Calculated properties

Crystal, Symmetry, System, Theory, Result, observed
monoclinic Ru₂InSb₅, #7, -, r2SCAN+rVV10, formation energy -0.21 eV per atom, -
orthorhombic Cu₆InP₃, #25, -, r2SCAN+rVV10, calculated band gap 0.00 eV, -
triclinic SrTaSO₇, #1, -, r²SCAN, density 5.12 g/cm³; energy above competing phases 49 meV/atom; cohesive energy 5.75 eV/atom, -
monoclinic Y₂FeMoO₆, #14, start: HSE06, spin-polarised G₀W₀@HSE06 (with PBEsol+U's spin-orbit coupling added), band gap by G0W0 from HSE06 with spin-orbit coupling 1.94 eV; splitting of the conduction edge between the spins by G0W0 from HSE06 with spin-orbit coupling 0.96 eV; margin from the conduction edge up to the lowest empty d level by G0W0 from HSE06 with spin-orbit coupling 0.00 eV, -
orthorhombic Sn₂TcO₆, #60, -, r²SCAN, volume 11.6 Å³ per atom, -
monoclinic Co₂Ni₄B, #14, -, r²SCAN, formation energy -0.11 eV per atom, -
hexagonal Be₂C, #186, -, r2SCANh, calculated least direct gap 4.20 eV; density 2.39 g/cm³; energy above competing phases 154 meV/atom, Be2C (Fm-3m): density 2.44 g/cm³ (X-ray)
triclinic Mg₃BeO₄, #1, -, HSE, formation energy -2.77 eV per atom, -